Crystal & Space group & System & Functional & Remark & Result & lab value \\
\hline
Ba3ZrNb2O9 & #194 & - & DFT-r2SCAN & - & incompressibility 148 GPa & - \\
Nb2S & #12 & - & DFT-r2SCAN & - & incompressibility 139 GPa & - \\
As4S3 & #62 & - & HSE06+D3 & - & calculated bandgap 2.52 eV & - \\
L12 MnZn3 & #221 & (221) surface plane & DFT-r2SCAN & - & surface energy 1.28 J/m2 & - \\
Sm2Co3Ga9 & #63 & - & DFT-r2SCAN & - & volume 15.7 A^3/atom & - \\
CaSbS2Br & #12 & - & diffusion Monte Carlo on cohesion (with LDA's fixed nodes, against r²SCAN+rVV10) & - & change in cohesive energy on going from DFT to diffusion QMC -0.17 eV atom⁻¹ & - \\
Fe2Si & #164 & - & DFT-r2SCAN & - & maximum local magnetic moment 2.83 μ_B; μ_0M_s 0.00 T; abs((N_↑ − N_↓)/(N_↑ + N_↓)) at E_F 0.00 %; energy of the lowest non-ferromagnetic order relative to the ferromagnetic state -27 meV per magnetic atom & - \\
B2 ScRu & #221 & - & DFT-r2SCAN & - & density 7.45 g cm⁻³; ΔE vs. competing phases -34 meV per atom; cohesion energy 5.72 eV atom⁻¹; D(E_F) 0.76 per eV per atom & density 7.4 g/cm³ (B2) \\
Cu2CdSnTe3S & #8 & - & HSE06+D3 & - & total magnetic moment per atom 0.00 μB/atom & - \\
MgSn(BO3)2 & #148 & (01-12) surface plane & DFT-r2SCAN & - & surface energy 1.11 J/m2 & - \\
LiNi3O4 & #12 & - & r²SCAN+U & - & maximum local magnetic moment 1.66 μ_B; μ_0M_s 0.17 T; energy of the lowest non-ferromagnetic order relative to the ferromagnetic state -48 meV per magnetic atom & - \\
Mg2Al & P63/mmc & - & DFT-r2SCAN & - & density 2.05 g cm⁻³; ΔE vs. competing phases 76 meV per atom; cohesion energy 2.28 eV atom⁻¹; D(E_F) 0.41 per eV per atom & - \\
NdZnAsO & #129 & (101) surface plane & DFT-r2SCAN & - & surface energy 0.92 J/m2 & - \\
Mn12Ge5 & #155 & (10-10) surface plane & DFT-r2SCAN & - & surface energy 1.25 J/m2 & - \\
SiTe & R-3m & - & r²SCAN+rVV10 & - & calculated bandgap 0.00 eV & SiTe (amorphous): optical gap 1.24 eV (mobility edge to mobility edge transition, pump-probe reflectivity) \\
Sm4Cd3 & #148 & - & DFT-r2SCAN & 4f moments left out & total magnetic moment per atom 0.27 μB/atom & - \\